DFT results

Task: estimate the r²SCAN result for ordered Ba0.2Sr0.8O(010) (space group #12) (top layer BaSr4O5, then BaSr4O5).
Answer: energy of occupied surface states above the valence band maximum 0.61 eV, depth of empty surface states below the conduction band minimum 0.64 eV and directionally averaged tensile surface stress 0.7 N/m

Q: What does r²SCAN give for LiYSiO4(011) (space group #14) (top layer Li, then O)?
A: The energy of occupied surface states above the valence band maximum is 0.82 eV, the depth of empty surface states below the conduction band minimum is 1.33 eV and the directionally averaged tensile surface stress is -0.7 N/m.

Q: What does r²SCAN give for SrLa2O4(110) (space group #227) (top layer half a layer of La, then O)?
A: The energy of occupied surface states above the valence band maximum is 0.53 eV, the depth of empty surface states below the conduction band minimum is 1.36 eV and the directionally averaged tensile surface stress is -0.3 N/m.

Q: What does r²SCAN give for the (100) surface of MgZnS2 (space group Pna21) (ending in MgZnS2 over MgZnS2)?
A: The energy of occupied surface states above the valence band maximum is 0.16 eV and the directionally averaged tensile surface stress is 0.0 N/m.

Q: What does r²SCAN give for K4ThMo4O16(001) (space group #88) (top layer 2 O, then 2 O and 4 O)?
A: The energy of occupied surface states above the valence band maximum is 0.34 eV and the directionally averaged tensile surface stress is 0.0 N/m.

Q: What does r²SCAN give for CoCr2Se4(110) (space group #12) (top layer Se, then Cr)?
A: The energy of occupied surface states above the valence band maximum is 0.10 eV and the directionally averaged tensile surface stress is 0.6 N/m.

Q: What does r²SCAN+rVV10 give for the (100) surface of Cs3NpO2Cl4 (space group C2/c) (ending in half a plane of Cs over Cl)?
A: The energy of occupied surface states above the valence band maximum is 0.16 eV, the depth of empty surface states below the conduction band minimum is 0.13 eV and the directionally averaged tensile surface stress is -0.1 N/m.

Q: What does r²SCAN+rVV10 give for the (100) surface of Rb2AgCl3 (space group Pnma) (ending in Rb over Cl)?
A: The energy of occupied surface states above the valence band maximum is 0.37 eV and the directionally averaged tensile surface stress is 0.0 N/m.